Computed values

compound & symmetry & system & functional & remark & result \\
\hline
Sc5GaN6 & C2/m & (010) surface, 4.7 Å film & HSEsol & - & electron affinity χ 3.08 eV \\
(110) Mg2 Ti1 Zr2 surface & No. 139 & 6.4 Å film & PET-MAD-S 1.6 (machine-learned potential) & - & surface energy σ 1.42 J m⁻² \\
Ag2 Cu3 & No. 84 & neutral missing silver atom, 30-atom cell, Ag-rich & HSE06 & doubtful: it includes the strain energy of another functional's geometry & ΔEf 0.77 eV \\
Fe2Co3Ni2 & C2/m & - & PBEsol & - & volume per atom 10.6 Å^3/atom \\
Ag1 Al4 Co2 Ni1 & No. 65 & neutral silver-on-aluminum antisite, 32-atom cell & HSE06 & - & density of states N(E) averaged over approximately EF ± 0.4 eV 0.281 states/eV per atom \\
Ba1 Cs1 H6 Ir1 & No. 216 & tin incorporated on the iridium sublattice, 1 in 8 & r2SCAN & - & total magnetic moment per cell 1 μB; largest atomic spin magnetic moment 0.023 μB \\
(100) Au1 Nb8 surface & No. 139 & 19.3 Å film & PBEsol & - & vacuum work function 3.92 eV \\
Co1 Ni1 Ru2 & No. 166 & - & PBEsol+DMFT & - & largest long-lived d-shell local moment in the paramagnetic state 0.504 μB; maximum equal-time d-shell moment 1.602 μB; m*/m_band 1.585 \\
Cr4 Mo1 Nb1 & No. 216 & - & PBEsol & - & density of states N(E) averaged over approximately EF ± 0.4 eV 1.286 states/eV per atom \\
SrCa3Zn2 & P4mm & (110) surface, 5.3 Å film & HSE06 & doubtful & density of states N(E) averaged over approximately EF ± 0.2 eV 0.903 states/eV per atom \\
L12 Ni3Fe & - & germanium incorporated on the nickel sublattice, 1 in 24 & PBEsol & - & density of states N(E) averaged over approximately EF ± 0.4 eV 0.944 states/eV per atom; spin polarization near the Fermi level -61.38 %; largest atomic spin magnetic moment 2.898 μB \\
Y2IrGe & - & (010) film, about 8 Å thick (on the ordered crystal's own axes), with Rh for the outermost Ir & r2SCAN & - & vacuum work function 3.51 eV \\